Simulation summary

Task: estimate the LAK on r²SCAN geometries result for an O atom (neighbours Zn at 1.92 Å (which has 4 O), Zn at 2.00 Å (5 O), In at 2.02 Å (4 O); 2.41 Å from the defect) at an O vacancy with one H 2.9 Å away (charge -1; as H on metal; the missing O was bonded to 1 Ga and 2 Zn; the metals nearest to the vacant site are Ga at 1.5 Å, Zn at 1.7 Å, Zn at 1.8 Å, Zn at 2.7 Å and Ga at 3.3 Å) in amorphous In-Ga-Zn oxide (In:Ga:Zn = 1:3:6) (remark: such values missed their lab check; a learned potential made the glass; metals trap two of the electrons, and in HSE06 such forms are almost never as stable as charge +1).
Answer: C_Q (e²qQ/h) of ¹⁷O -4.69 MHz and quadrupolar asymmetry parameter ηQ 0.78

Task: estimate the HSE result for a near-interface V_Ga for SiO2 on polar-face Al0.25Ga0.75N (0.8 Å into the Al0.25Ga0.75N from interface 1, the metal face, (0001), of Al0.25Ga0.75N against SiO2, at a site bonded to 3 N + 1 O) (remark: one site in one model; includes a wider rearrangement of the stack; this method missed its lab check; includes rebonding).
Answer: configuration coordinate displacement ΔQ for the +1/-2 transition 24.6 amu^½ Å

Q: What does r²SCAN on HSE06 geometries give for the N–N complex (N_O–N_O) in anatase (titanium dioxide) (charge +1, spin 1/2, about Cs symmetry, nucleus: Ti with 4 O at 1.88 to 1.93 Å and 2 N at 1.93 to 2.09 Å, 2.09 Å from the atom with the most spin) (remark: hardly checked against measurements for such a metal; this charge is never the stable one; the orbital term is left out, and may be large; in a test radical the isotropic part was over 25% off the all-electron value)?
A: The ⁴⁷Ti anisotropic hyperfine coupling b (A∥ = a + 2b) is 0.94 MHz.

Q: What does HSE give for a Pb atom occupying a Zr lattice site in monoclinic zirconia in P21/c (charge -1, spin 1/2, about C1 symmetry, nucleus: O with 3 Zr at 2.13 to 2.21 Å and 1 Pb at 2.31 Å, 2.31 Å from the atom with the most spin) (remark: this charge is never the stable one)?
A: The smallest-magnitude principal value of the ¹⁷O hyperfine tensor is -55.3 MHz, the ¹⁷O HFC principal value Aii (second largest in magnitude) is -55.5 MHz, the ¹⁷O HFC principal value Aii (greatest in magnitude) is -105 MHz and the core correction A1c to the ¹⁷O Fermi-contact hyperfine coupling is 13.4 MHz.